First-principles data

## monoclinic ZrO<sub>2</sub>(-111) hydroxylated to 4.5 bridged OH groups/nm², surface Zr atom (bonded to H and 6 O; 1.3 Å below the adsorbate-free surface's top heavy atom) beside the adsorbed product of the step O-Zr(C5H5)(NMe2)2* → O-ZrH(C5H5)(NMe2)* + MeN=CH2 (earlier: ZrCp(NMe2)3 binds at O-H and loses NMe2 as HNMe2), θ = 0.75 nm⁻²
r2SCAN ΔSCF on r2SCAN+rVV10 geometries results
remark: its lab check passed, but had no case like this; its calibration, in a metal, may not carry over; the product may have lower forms; less sure for a transition metal in a compound
binding energy E<sub>b</sub> of the zirconium 3d5/2 level with respect to the vacuum level of the surface without adsorbates (calibrated to one measured line): 186.14 eV

## amorphous Al2O3 with 7.2 OH per nm², Zr atom (bonded to 3 N and 5 C) of intact adsorbed ZrCp(NMe2)3, coverage 0.45 per nm²
HSE06 ΔSCF on r2SCAN+rVV10 geometries results
remark: its lab check passed, but had no case like this; one small patch, and a learned potential made the glass; the surface is metastable, as it has a lower form; its calibration, in a metal, may not carry over; at best metastable, as a reacted form is lower; a bond of the surface opens; less sure for a transition metal in a compound
binding energy E<sub>b</sub> of the zirconium 3d5/2 level with respect to the vacuum level of the surface without adsorbates (calibrated to one measured line): 186.32 eV

## (010)-oriented β-Ga<sub>2</sub>O<sub>3</sub> with a hydroxylated surface (terminal OH: 5.8 × 10¹⁴ cm⁻², bridging OH: 5.8 × 10¹⁴ cm⁻²), Zr atom (in C9H17N2Zr; bonded to 2 N and 5 C, and to 3 O of the surface) of the adsorbed product of the step O-H* + ZrCp(NMe2)3 → O-Zr(C5H5)(NMe2)2* + HNMe2, θ = 0.73 nm⁻²
r2SCAN ΔSCF on r2SCAN+rVV10 geometries results
remark: its lab check passed, but had no case like this; its calibration, in a metal, may not carry over; the product may have lower forms; less sure for a transition metal in a compound
binding energy E<sub>b</sub> of the zirconium 3d5/2 level with respect to the vacuum level of the surface without adsorbates (calibrated to one measured line): 186.20 eV

## amorphous InGaZnO<sub>4</sub> with 6.9 OH groups/nm², Zr atom (in Cl2Zr; bonded to 2 Cl, and to 3 O of the surface) of the adsorbed product of the step O-H* + O-ZrCl3* → (O)2ZrCl2* + HCl (earlier: ZrCl4 binds at O-H and loses Cl as HCl), θ = 0.86 nm⁻²
r2SCAN ΔSCF on r2SCAN+rVV10 geometries results
remark: its lab check passed, but had no case like this; one small patch, and a learned potential made the glass; the surface is metastable, as it has a lower form; its calibration, in a metal, may not carry over; the product may have lower forms; less sure for a transition metal in a compound
binding energy E<sub>b</sub> of the zirconium 3d5/2 level with respect to the vacuum level of the surface without adsorbates (calibrated to one measured line): 185.88 eV